Within r2SCAN+rVV10, Sc3AsTe3 (#176) (at 300 K) is found to have a median mean free path of heat-carrying phonons of 39 nm, a median group velocity of heat-carrying phonons of 2.0 km s⁻¹ and a median relaxation time of heat-carrying phonons of 20 ps. HT-clinoenstatite magnesium metasilicate (at 300 K) was studied in r²SCAN, where its median mean free path of heat-carrying phonons equals 36 nm, its median group velocity of heat-carrying phonons equals 4.3 km s⁻¹ and its median relaxation time of heat-carrying phonons equals 6.7 ps. Within r²SCAN, TiGe2O6 (#15) (at 600 K) is found to have a median mean free path of heat-carrying phonons of 2.0 nm, a median group velocity of heat-carrying phonons of 2.7 km s⁻¹ and a median relaxation time of heat-carrying phonons of 0.85 ps. Sr2PN3 (#64) (at 600 K) was studied in r²SCAN, where its median mean free path of heat-carrying phonons equals 26 nm, its median group velocity of heat-carrying phonons equals 3.2 km s⁻¹ and its median relaxation time of heat-carrying phonons equals 6.0 ps. MgTe2O5 (#60) (at 600 K) was studied in r²SCAN, where its median mean free path of heat-carrying phonons equals 9.4 nm, its median group velocity of heat-carrying phonons equals 2.2 km s⁻¹ and its median relaxation time of heat-carrying phonons equals 4.2 ps. Ti8ON7 (#225) (at 600 K) was studied in r²SCAN, where its median mean free path of heat-carrying phonons equals 94 nm, its median group velocity of heat-carrying phonons equals 5.3 km s⁻¹ and its median relaxation time of heat-carrying phonons equals 14 ps. Within r²SCAN, BiScO3 (C2/c) (at 600 K) is found to have a median mean free path of heat-carrying phonons of 4.3 nm, a median group velocity of heat-carrying phonons of 2.1 km s⁻¹ and a median relaxation time of heat-carrying phonons of 2.9 ps. RbAuBr4 (P21/c) (at 300 K) was studied in r2SCAN+rVV10, where its median mean free path of heat-carrying phonons equals 5.2 nm, its median group velocity of heat-carrying phonons equals 1.0 km s⁻¹ and its median relaxation time of heat-carrying phonons equals 4.4 ps. Within r2SCAN+rVV10, Sb2S3 (antimony sulfide) (#12) (at 300 K) is found to have a median mean free path of heat-carrying phonons of 17 nm, a median group velocity of heat-carrying phonons of 1.9 km s⁻¹ and a median relaxation time of heat-carrying phonons of 7.3 ps. the barium titanium phosphide Ba4TiP4 (#218) (at 600 K) was studied in r2SCAN+rVV10, where its median mean free path of heat-carrying phonons equals 51 nm, its median group velocity of heat-carrying phonons equals 2.0 km s⁻¹ and its median relaxation time of heat-carrying phonons equals 20 ps. Within r²SCAN, the neodymium beryllium chromium sulfide Nd3BeCrS7 (#173) (at 300 K) is found to have a median mean free path of heat-carrying phonons of 54 nm, a median group velocity of heat-carrying phonons of 2.4 km s⁻¹ and a median relaxation time of heat-carrying phonons of 17 ps. ZnSnSbP (Cc) (at 600 K) was studied in r2SCAN+rVV10, where its median mean free path of heat-carrying phonons equals 87 nm, its median group velocity of heat-carrying phonons equals 2.2 km s⁻¹ and its median relaxation time of heat-carrying phonons equals 37 ps. Within r²SCAN, andalusite (Al2SiO5) (at 300 K) is found to have a median mean free path of heat-carrying phonons of 47 nm, a median group velocity of heat-carrying phonons of 5.0 km s⁻¹ and a median relaxation time of heat-carrying phonons of 8.3 ps. Within r2SCAN+rVV10, CuSeO3 (copper(II) selenite) (#14) (at 600 K) is found to have a median mean free path of heat-carrying phonons of 15 nm, a median group velocity of heat-carrying phonons of 2.1 km s⁻¹ and a median relaxation time of heat-carrying phonons of 5.0 ps. Within r2SCAN+U, BaNi2(PO4)2 (R-3) (at 600 K) is found to have a median mean free path of heat-carrying phonons of 8.0 nm, a median group velocity of heat-carrying phonons of 2.8 km s⁻¹ and a median relaxation time of heat-carrying phonons of 2.6 ps. Within r²SCAN, Sm3(BO3)S3 (#2) (at 600 K) is found to have a median mean free path of heat-carrying phonons of 22 nm, a median group velocity of heat-carrying phonons of 2.7 km s⁻¹ and a median relaxation time of heat-carrying phonons of 6.9 ps. tetragonal silicon disulfide (#122) (at 300 K) was studied in r²SCAN, where its median mean free path of heat-carrying phonons equals 47 nm, its median group velocity of heat-carrying phonons equals 2.9 km s⁻¹ and its median relaxation time of heat-carrying phonons equals 15 ps. the yttrium manganese sulfide YMnS3 (#62) (at 300 K) was studied in r²SCAN, where its median mean free path of heat-carrying phonons equals 12 nm, its median group velocity of heat-carrying phonons equals 2.5 km s⁻¹ and its median relaxation time of heat-carrying phonons equals 4.1 ps. TlTmSe2 (R-3m) (at 600 K) was studied in r2SCAN+rVV10, where its median mean free path of heat-carrying phonons equals 4.1 nm, its median group velocity of heat-carrying phonons equals 1.5 km s⁻¹ and its median relaxation time of heat-carrying phonons equals 2.8 ps. SrBOF3 (#14) (at 600 K) was studied in r²SCAN, where its median mean free path of heat-carrying phonons equals 1.1 nm, its median group velocity of heat-carrying phonons equals 2.2 km s⁻¹ and its median relaxation time of heat-carrying phonons equals 0.58 ps. tetragonal BiOBr (P4/nmm) (at 300 K) was studied in r2SCAN+rVV10, where its median mean free path of heat-carrying phonons equals 20 nm, its median group velocity of heat-carrying phonons equals 1.8 km s⁻¹ and its median relaxation time of heat-carrying phonons equals 11 ps. Within r2SCAN+rVV10, Ba3OTe2 (#62) (at 600 K) is found to have a median mean free path of heat-carrying phonons of 8.3 nm, a median group velocity of heat-carrying phonons of 1.5 km s⁻¹ and a median relaxation time of heat-carrying phonons of 5.4 ps. Sr-åkermanite (strontium magnesium disilicate) (#113) (at 600 K) was studied in r²SCAN, where its median mean free path of heat-carrying phonons equals 9.5 nm, its median group velocity of heat-carrying phonons equals 3.2 km s⁻¹ and its median relaxation time of heat-carrying phonons equals 2.6 ps. Na2BSO4F3 (#2) (at 300 K) was studied in r²SCAN, where its median mean free path of heat-carrying phonons equals 5.0 nm, its median group velocity of heat-carrying phonons equals 2.3 km s⁻¹ and its median relaxation time of heat-carrying phonons equals 2.0 ps. chalcopyrite ZnSiAs2 (I-42d) (at 300 K) was studied in r²SCAN, where its median mean free path of heat-carrying phonons equals 260 nm, its median group velocity of heat-carrying phonons equals 2.8 km s⁻¹ and its median relaxation time of heat-carrying phonons equals 75 ps. Ba2CaB6O12 (#148) (at 300 K) was studied in r²SCAN, where its median mean free path of heat-carrying phonons equals 22 nm, its median group velocity of heat-carrying phonons equals 2.8 km s⁻¹ and its median relaxation time of heat-carrying phonons equals 5.5 ps. GeS (germanium monosulfide) (#186) (at 600 K) was studied in r2SCAN+rVV10, where its median mean free path of heat-carrying phonons equals 5.6 nm, its median group velocity of heat-carrying phonons equals 2.3 km s⁻¹ and its median relaxation time of heat-carrying phonons equals 2.1 ps. Within r²SCAN, the mercury gold fluoride HgAu2F8 (#124) (at 300 K) is found to have a median mean free path of heat-carrying phonons of 11 nm, a median group velocity of heat-carrying phonons of 1.3 km s⁻¹ and a median relaxation time of heat-carrying phonons of 8.2 ps. Within r²SCAN, Sr3WO6 (tristrontium tungstate) (#148) (at 600 K) is found to have a median mean free path of heat-carrying phonons of 31 nm, a median group velocity of heat-carrying phonons of 2.5 km s⁻¹ and a median relaxation time of heat-carrying phonons of 11 ps. Y2V2O7 (P-1) (at 300 K) was studied in r2SCAN+U, where its median mean free path of heat-carrying phonons equals 48 nm, its median group velocity of heat-carrying phonons equals 3.2 km s⁻¹ and its median relaxation time of heat-carrying phonons equals 12 ps. SrBiSbO6 (#163) (at 600 K) was studied in r²SCAN, where its median mean free path of heat-carrying phonons equals 19 nm, its median group velocity of heat-carrying phonons equals 2.5 km s⁻¹ and its median relaxation time of heat-carrying phonons equals 7.1 ps. the nickel chromium sulfide NiCr3S6 (#148) (at 600 K) was studied in r²SCAN, where its median mean free path of heat-carrying phonons equals 15 nm, its median group velocity of heat-carrying phonons equals 3.1 km s⁻¹ and its median relaxation time of heat-carrying phonons equals 4.5 ps.